{"formula": "bare W(110)", "case": "Cl atom (bonded to Hf) of intact adsorbed HfCl4, coverage 0.88 per nm²", "xc": "r2SCAN on r2SCAN+rVV10 geometries", "Bader charge of Cl (ground state) [e]": -0.63}